DFT results

Crystal & System & Functional & Remark & Charge state with the lowest formation energy at every Fermi level in the GaN gap [e] \\
\hline
H_i near the SiO₂/GaN(11̄00) interface & 2.9 Å into the amorphous SiO2 from interface 2, bonded to 1 O at charge +1, bonded to 2 Ga at charge -1 & DFT-HSE06 & one site in one model; shallow levels aren't counted; its depth differs with its charge & 1 \\